Computed values

Within rev-vdW-DF2, neutral interstitial copper (Cu(i)) in trigonal Mo4STe7 in P3m1 (supercell of 36 atoms) is found to have a maximum atomic displacement in the host lattice of 0.371 Å.

Within rVV10, a nanosheet of monoclinic BiSb5Se3Te6 in Cm (2-layer-thick film) is found to have an E_vac − E_VBM of 5.1 eV.